Computed values

amorphous SiO2 with 4.1 OH per 100 Å² of surface, inhibitor layer of bis(dimethylamino)dimethylsilane (bound by SiMe2(NMe2)2 + H* → SiC4H12N* + C2H7N), A = 1.45 nm², θ = 0.7 molecules nm⁻² | r²SCAN+rVV10 (remark: one patch of a glass that a learned potential made; the slab has a lower form) | mean Si–O bond distance between adsorbate and surface 1.64 Å | Bader charge of the largest adsorbed moiety of a molecule, averaged over the molecules 0.96 e | Δμ per cell vs. the uninhibited surface (positive for positive end outward) 0.32 e Å